Simulation summary

dissociation of adsorbed CH₂CCHCCH to adsorbed CH₂CCHC and CH on Sc/Si-terminated ScSi(010) (c < a < b setting)
functional: r²SCAN+rVV10//rev-vdW-DF2
remark: not checked against measurements
reaction energy at infinite separation of the adsorbed species: 0.38 eV

reaction Ir(EtCp)(cod)* → Ir(cyclo[CCH2CH2CHCHCH2CH2CH])(EtCp)* + H* on Ir(100), cod: 1,5-cyclooctadiene
functional: rev-vdW-DF2
remark: this method puts whole depositions too far uphill; an adsorbate's ring lies on the surface, and has nearly left its metal
reaction energy at infinite separation of the adsorbed species: -3.50 eV

the reaction AlH(Cp)* → Al(Cp)* + H* on Al-terminated D023-ZrAl3(110)
functional: rev-vdW-DF2
remark: this method puts whole depositions too far uphill
reaction energy at infinite separation of the adsorbed species: 0.05 eV

reaction Ni(tmeda)Cl* → Ni(tmeda)* + Cl* on Al-terminated Ni2Al3(10-11), tmeda: tetramethylethylenediamine
functional: optB88-vdW//rev-vdW-DF2
remark: this method puts whole depositions too far uphill
reaction energy at infinite separation of the adsorbed species: 0.13 eV

otherwise H-covered Si(001)-2×1, reaction GeCl3* + H* → GeCl2* + HCl(g) (elimination from an adsorbed fragment; the group's Cl leaves with the other site's H) at neighbouring atoms of two dimers in one row (Ge-GeCl3 and Ge-H), 2.36 nm² cell
functional: HSE06-D3(BJ)//r²SCAN+rVV10
remark: not checked against measurements
ΔE_r (to separated products, best site found): 1.44 eV

H₂O(ad) → OH(ad) + H(ad) on EtCp/Rh(111) (EtCp precoverage 1.9 × 10¹⁴ cm⁻²), lateral cell area: 1.57 nm²
functional: RPBE//rev-vdW-DF2
remark: not checked against measurements
reaction energy at infinite separation of the adsorbed species: 0.31 eV

the reaction H2O* + Br* → HBr* + OH* on Mo(321) precovered with 6.3 Br per nm², 1.11 nm² cell
functional: RPBE//rev-vdW-DF2
remark: not checked against measurements
reaction energy at infinite separation of the adsorbed species: 0.34 eV

reaction Hf(CH3O)(MeCp)2(CH3)(NH2)* + H* → Hf(CH3O)(MeCp)2(NH2)* + CH4* on Hf/N-terminated HfN(100)
functional: optB88-vdW//rev-vdW-DF2
remark: this method puts whole depositions too far uphill
reaction energy at infinite separation of the adsorbed species: -0.80 eV